Simulation summary

When tetragonal BiOF (001)/tetragonal WO$_3$ (001) is calculated with r2SCAN+rVV10 with HSE06 band edges, the valence offset (film less substrate) is 1.25 eV and the conduction offset (film less substrate) is 3.79 eV.
When cubic Rb$_2$TeCl$_6$ (111)/monoclinic V$_2$O$_5$ (001) is calculated with r2SCAN+rVV10 with HSE06 band edges, the valence offset (film less substrate) is 2.05 eV and the conduction offset (film less substrate) is 2.29 eV.
When NaCl-type NaI (100)/tetragonal SnO$_2$ (100) is calculated with r2SCAN+rVV10 with HSE06 band edges, the valence offset (film less substrate) is 2.83 eV and the conduction offset (film less substrate) is 4.45 eV.
When cubic CaTe (100)/cubic ZrO$_2$ (111) is calculated with r2SCAN+rVV10 with HSE06 band edges, the valence offset (film less substrate) is 3.34 eV and the conduction offset (film less substrate) is 0.367 eV.
When cubic NaF (100)/hexagonal MoS$_2$ (0001) is calculated with r2SCAN+rVV10 with HSE06 band edges, the valence offset (film less substrate) is -2.74 eV and the conduction offset (film less substrate) is 4.65 eV.
When orthorhombic RuP$_2$ (101)/cubic KZnF$_3$ (100) is calculated with r2SCAN+rVV10 with HSE06 band edges, the valence offset (film less substrate) is 3.78 eV and the conduction offset (film less substrate) is -1.55 eV.
We ran r2SCAN+rVV10 with HSE06 band edges on tetragonal BiOBr (001)/cubic MgSe (100) and found that its valence offset (film less substrate) is -2.79 eV and its conduction offset (film less substrate) is -2.53 eV.
We ran r2SCAN+rVV10 with HSE06 band edges on Fm-3m Ar(100) on Pca21 HfO2(100) and found that its valence offset (film less substrate) is -2.52 eV and its conduction offset (film less substrate) is 1.85 eV.
We ran r2SCAN+rVV10 with HSE06 band edges on cubic PbF$_2$ (110)/tetragonal SnF$_4$ (001) and found that its valence offset (film less substrate) is 4.78 eV and its conduction offset (film less substrate) is 4.67 eV.
When tetragonal MgF$_2$ (101)/rhombohedral Sr$_3$P$_2$O$_8$ (0001) is calculated with r2SCAN+rVV10 with HSE06 band edges, the valence offset (film less substrate) is -4.68 eV and the conduction offset (film less substrate) is -2.59 eV.
We ran r2SCAN+rVV10 with HSE06 band edges on cubic NaCl (100)/ReO3-type ScF$_3$ (100) and found that its valence offset (film less substrate) is 2.44 eV and its conduction offset (film less substrate) is 0.330 eV.
We ran r2SCAN+rVV10 with HSE06 band edges on F-43m CdSe(110) on Cmce LaOS(201) and found that its valence offset (film less substrate) is -0.607 eV and its conduction offset (film less substrate) is -1.73 eV.
We ran r2SCAN+rVV10 with HSE06 band edges on R-3m Bi2Te2Se(0001) on R-3m Bi2Se3(0001) and found that its valence offset (film less substrate) is 0.435 eV and its conduction offset (film less substrate) is 0.510 eV.
When Fm-3m KF(100) on I41/a CaWO4(001) is calculated with r2SCAN+rVV10 with HSE06 band edges, the valence offset (film less substrate) is -1.11 eV and the conduction offset (film less substrate) is 1.71 eV.
When cubic BaZrO$_3$ (110)/cubic GaAs (110) is calculated with r2SCAN+rVV10 with HSE06 band edges, the valence offset (film less substrate) is -3.31 eV and the conduction offset (film less substrate) is 0.0609 eV.
We ran r2SCAN+rVV10 with HSE06 band edges on Ia-3 Sc2O3(100) on Fd-3m Y2Ti2O7(100) and found that its valence offset (film less substrate) is 0.0161 eV and its conduction offset (film less substrate) is 1.20 eV.